1. Si-terminated fluorite CoSi2(111) / 7 atomic planes of N-terminated rock-salt TaN(111) / Si-terminated fluorite CoSi2(111) junction, written from the bottom layer up, lattice-matched with 9:13:9 surface cells, strains up to 0.4%, close-packed rows misoriented by 14° at the lower interface and 14° at the upper, upper lead in the same crystal orientation as the lower: LAK + Landauer transport (remark: the same calculation in r2SCAN missed its lab check on sharp joins of pure metals; an idealized interface; a form of nearly equal energy has another resistance; a layer is distorted or partly rebuilt; tunneling, so only an order of magnitude) ASR (area-specific resistance) 205 fΩ m², mean reflection coefficient for electrons 99.4 %, ballistic Landauer conductance per unit area 0.004860 ×10¹⁵ S/m²
2. boundary in a bicrystal of WC-type TaN twinned on (11-28): LAK + Landauer transport (remark: the same calculation in r2SCAN missed its lab check on pure metals' clean boundaries; sensitive to the cell, as the crystal has few channels) ASR (area-specific resistance) 73.8 fΩ m², mean reflection coefficient for electrons 58.1 %, ballistic Landauer conductance per unit area 0.007861 ×10¹⁵ S/m²
3. the L10 TiAl(101) / 7.2 O atoms per nm² / L10 TiAl(101) junction, listed from the bottom up, close-packed rows parallel, the two leads aligned: LDA + Landauer transport (remark: the same calculation in r2SCAN missed its lab check on sharp joins of pure metals; an idealized interface; its magnetic state is unsure) ASR (area-specific resistance) 1.96 fΩ m², mean reflection coefficient for electrons 63.0 %, ballistic Landauer conductance per unit area 0.3221 ×10¹⁵ S/m²
4. the Σ7 (321)[-111] symmetric tilt grain boundary in rock-salt HfN: PBEsol + Landauer transport (remark: the same calculation in r2SCAN missed its lab check on pure metals' clean boundaries) ASR (area-specific resistance) 1.51 fΩ m², mean reflection coefficient for electrons 63.7 %, ballistic Landauer conductance per unit area 0.4221 ×10¹⁵ S/m²